Calculated properties

Mo3Si in Pm-3n, C migration by the interstitial mechanism, at the highest saddle for diffusion in three dimensions, C next to 4 Mo and 1 Si | r2SCAN meta-GGA | d_min(C-Mo): 1.92 Å | d_min(C-Si): 1.96 Å | d(C–nearest ideal Mo site): 1.57 Å | C jump distance: 0.99 Å